Computed values

H2 Mg1 O8 Se2 (P2$_{1}$/c) by DFT-HSE06 => calculated least direct gap 5.76 eV, calculated band gap with spin-orbit coupling 5.77 eV
Hg1 Ni2 O6 Te1 (R3) by r²SCAN+U => calculated least direct gap 1.43 eV, calculated band gap with spin-orbit coupling 1.18 eV
zinc iron fluoride (ZnFeF$_{5}$) (P2$_{1}$/c) by DFT-HSE06 => calculated least direct gap 4.87 eV
ZnFeSiO$_{4}$·H$_{2}$O (Cc) by DFT-HSE06 => calculated least direct gap 2.97 eV
F6 Ge1 H10 N4 (P2$_{1}$/c) by DFT-HSE06 => calculated least direct gap 6.99 eV, calculated band gap with spin-orbit coupling 6.99 eV
AgInSnSe3 (Cmcm) by DFT-HSE06 => calculated least direct gap 1.23 eV, calculated band gap with spin-orbit coupling 1.08 eV, calculated least direct gap with spin-orbit coupling 1.23 eV
Ag2MgSiSe4 (I-42m) by DFT-HSE06 => calculated least direct gap 1.86 eV, calculated band gap with spin-orbit coupling 1.81 eV
Sr2La2MgRu3O12 (P21/c) by DFT-HSE06 => calculated least direct gap 0.98 eV
potassium cerium indium bromide (KCeIn$_{2}$Br$_{6}$) (R3) by r²SCAN+U => calculated least direct gap 2.14 eV
thallium barium lead chloride (TlBaPb$_{2}$Cl$_{8}$) (Pmmm) by r²SCAN+rVV10 => calculated least direct gap 0.33 eV, calculated band gap with spin-orbit coupling 0.26 eV
K2Ag2NiCl6 (C2/m) by DFT-HSE06 => calculated least direct gap 3.73 eV
cesium cerium yttrium sulfide (Cs$_{2}$CeY$_{2}$S$_{6}$) (C2/m) by r²SCAN+rVV10 => calculated least direct gap 1.51 eV
At2 Cl4 Cs2 Pd1 (I4/mmm) by r²SCAN+rVV10 => calculated least direct gap 0.99 eV, calculated band gap with spin-orbit coupling 0.34 eV, calculated least direct gap with spin-orbit coupling 0.64 eV
ordered Mg$_{0.25}$Cd$_{0.75}$O (Pmmm) by DFT-HSE06 => calculated least direct gap 1.42 eV, calculated band gap with spin-orbit coupling 1.27 eV
rubidium tantalum bromide (RbTaBr$_{6}$) (F$\bar{4}$3m) by r²SCAN+rVV10 => calculated least direct gap 2.07 eV, calculated band gap with spin-orbit coupling 1.90 eV
potassium thallium indium bromide (K$_{2}$Tl$_{3}$InBr$_{6}$) (C2/m) by DFT-HSE06 => calculated least direct gap 2.80 eV, calculated band gap with spin-orbit coupling 2.67 eV, calculated least direct gap with spin-orbit coupling 2.67 eV
Fe4 Mg1 O16 P4 (P$\bar{1}$) by DFT-HSE06 => calculated least direct gap 2.47 eV
As2 O7 Zr1 (C2/c) by DFT-HSE06 => calculated least direct gap 6.10 eV, calculated band gap with spin-orbit coupling 6.01 eV
SrSiP2 (C2/c) by DFT-HSE06 => calculated least direct gap 1.60 eV, calculated band gap with spin-orbit coupling 1.56 eV
C10H12MnN6O2Se2 (P21/c) by r²SCAN+rVV10 => calculated least direct gap 1.66 eV
La4 Mn1 O13 Si3 (P6$_{3}$) by DFT-HSE06 => calculated least direct gap 5.60 eV
Ba1 Cu8 Mg2 O26 V6 (Pm) by r²SCAN+U => calculated least direct gap 1.65 eV
rubidium cadmium gold selenide (RbCdAuSe$_{2}$) (Cmme) by DFT-HSE06 => calculated least direct gap 2.89 eV, calculated band gap with spin-orbit coupling 2.49 eV, calculated least direct gap with spin-orbit coupling 2.74 eV
lanthanum zinc gallium selenide (La$_{3}$ZnGaSe$_{7}$) (P6$_{3}$) by DFT-HSE06 => calculated least direct gap 2.72 eV, calculated band gap with spin-orbit coupling 2.34 eV, calculated least direct gap with spin-orbit coupling 2.57 eV